Formula	Case	Method	Remark	Activation barrier (from the adsorbed state) [eV]	Transition-state energy (relative to the separated reactants) [eV]	Reverse barrier (from the adsorbed products) [eV]	Overall barrier (largest rise from any state to a later one, desorption included) [eV]
α-quartz SiO2(0001) with a geminal silanol density of 9.7 × 10^14 OH/cm²	etch step (*O)SiF3 + HF(g) + iPrOH(g) → *OH + CH3(CH(CH3)(OH))(g) + SiF4(g) (HF breaking the last Si-O back bond, with iPrOH as the proton's relay; once the site has reacted with 1 HF), lateral cell area of 1.44 nm²	ωB97M-V//r2SCAN+rVV10	r2SCAN+rVV10 missed its lab check on barriers	1.16	-0.18	0.65	1.17